DFT results

PBE gives a (101̄0) slab of InP (ca. 10 Å thick, outermost phosphorus exchanged for nitrogen) (remark: doubtful) a density of states within about 0.2 eV of the Fermi level of 0.660 states/eV per atom.

PBE gives a (0001) film of Ag (about 14 Å thick, with In for the outermost Ag) a density of states within about 0.2 eV of the Fermi level of 0.330 states/eV per atom.

RPBE gives orthorhombic WSiGe in Cmmm, #65 a density of states within about 0.2 eV of the Fermi level of 0.144 states/eV per atom.

PBE gives delta-WN a density of states within about 0.2 eV of the Fermi level of 0.514 states/eV per atom and a mean Fermi velocity of 7.074 10⁵ m/s.

vdW-DF-cx gives the monoclinic Ni₃Sn₂Sb₂(001) surface in C2/m, #12 (5.1 Å thick) a density of states within about 0.2 eV of the Fermi level of 0.574 states/eV per atom.

PBEsol gives the orthorhombic AgCu₂Sn(001) surface in Cmcm, #63 (6.6 Å thick) (remark: doubtful) a density of states within about 0.2 eV of the Fermi level of 0.377 states/eV per atom.

LDA predicts that the eta-AuSn₄(001) surface in Ccce, #68 (13.3 Å thick) has a density of states within about 0.2 eV of the Fermi level of 0.571 states/eV per atom.

PBE predicts that the (010) surface of InSn in Cmme (9.3 Å film) has a density of states within about 0.2 eV of the Fermi level of 0.504 states/eV per atom.

WC predicts that orthorhombic PdSn₄ in Ccce, #68 has a density of states within about 0.2 eV of the Fermi level of 0.332 states/eV per atom.

LDA predicts that the monoclinic TiGeSi(010) surface in C2/c, #15 (8.4 Å thick) has a density of states within about 0.2 eV of the Fermi level of 0.577 states/eV per atom.

LDA gives the rhombohedral Zr₂CN(112̄0) surface in R3̄m, #166 (9.8 Å thick) a density of states within about 0.2 eV of the Fermi level of 0.425 states/eV per atom.

PBEsol predicts that the inverse Heusler Fe₂NiSi(110) surface (7.9 Å thick) has a density of states within about 0.2 eV of the Fermi level of 0.866 states/eV per atom, a spin polarisation near the Fermi level of -31.99 % and a largest spin moment on one atom of 2.801 μB.